{"formula": "Sc4InAl2GaN8", "sg": "P2/m", "xc": "r2SCAN meta-GGA", "V/N [Å³ per atom]": 10.6}
{"formula": "RuSi₂", "sg": "#225", "xc": "PET-OMat-S (machine-learned potential)", "V/N [Å³ per atom]": 15.3}